IrO2 (P42/mnm), (001) surface, 6.3 Å film
functional: DFT (PBEsol)
E$_{surf}$: 2.59 J/m^2